First-principles data

Crystal	Symmetry	Method	Result
orthorhombic BiRh₃La	Imma	r2SCAN	number of electrons in occupied 6s states per Bi atom 1.6; occupied Bi 6s band center relative to the Fermi level -11.87 eV; number of electrons in occupied 6p states per Bi atom 3.2; occupied Bi 6p band center relative to the Fermi level -3.85 eV
Bi4CdS7	Cm	HSE06	computed direct band gap 1.74 eV; computed fundamental gap including spin–orbit effects 0.91 eV; computed spin-orbit-corrected direct band-gap energy 0.95 eV
monoclinic Ag₂BrClF	C2/m	r2SCAN+rVV10	cell volume per atom 21.4 Å³ per atom
cubic AlPtFe₂	F4̄3m	r2SCAN	magnitude of the Pt spin magnetic moment with spin-orbit coupling 0.26 Bohr magnetons; net spin moment μ_S from a spin-orbit calculation 5.36 μB per formula unit
SrMgTe2	R-3m	r2SCAN+rVV10	number of electrons in occupied 5s states per Te atom 1.9; barycentre of the filled part of the Te 5s band referenced to the valence band edge E_v -10.21 eV; number of electrons in occupied 5p states per Te atom 5.4; barycentre of the filled part of the Te 5p band referenced to the valence band edge E_v -1.77 eV
GdNiSi2	Cmcm	r2SCAN	second-order elastic constant C44 94.9 GPa; second-order elastic constant C55 71.7 GPa; second-order elastic constant C66 84.9 GPa
monoclinic CsCrP₂O₈	C2/m	r2SCAN	Curie temperature (Tc) 165 K; mean-field critical temperature 325 K; Curie–Weiss temperature 325 K; spin wave (SW) bandwidth W_SW 253 meV
triclinic AcNaP₂S₆	P1̄	r2SCAN	number of electrons in occupied 6d states per Ac atom 1.7; number of electrons in occupied 5f states per Ac atom 0.4; barycentre of the filled part of the Ac 5f band referenced to the valence band edge E_v -1.91 eV; number of electrons in occupied 3p states per P atom 2.9; number of electrons in occupied 3p states per S atom 4.6; barycentre of the filled part of the S 3p band referenced to the valence band edge E_v -1.97 eV
ZrTi2Ni2	P4/mbm	r2SCAN	absolute value of the nuclear quadrupole coupling constant of titanium 11.1 MHz; position of the highest-frequency peak in the titanium NQR spectrum 2.16 MHz; V_zz(Ni) -3.12 ×10²¹ V/m²; asymmetry parameter of the electric field gradient at Ni 0.76; absolute value of the nuclear quadrupole coupling constant of nickel 12.2 MHz; position of the highest-frequency peak in the nickel NQR spectrum 6.67 MHz
monoclinic FeMg₅O₆	C2/m	r2SCAN+U	electron DOS mass m_de 11 m_0; effective DOS N_c (T = 300 K) 8.9e+20 cm⁻³; energy difference from the first conduction band to the next with the same spin 0.06 eV; m_h* 43 m_0; hole DOS mass m_dh 21 m_0; effective density of states in the valence band at 300 K 2.5e+21 cm⁻³
orthorhombic Al₉Pd₂La₃	Immm	r2SCAN	G-modulus 51.7 GPa; elastic modulus (E) 128 GPa; Poisson coefficient 0.23; density 5.07 g cm⁻³; bulk modulus 77.5 GPa; universal anisotropy index A^U 0.77
trigonal NpCdBiO₆	P3̄1c	r2SCAN	hole eff. mass (ab plane) 3.1 m_0; c-axis hole mass m_h,c 0.95 m_0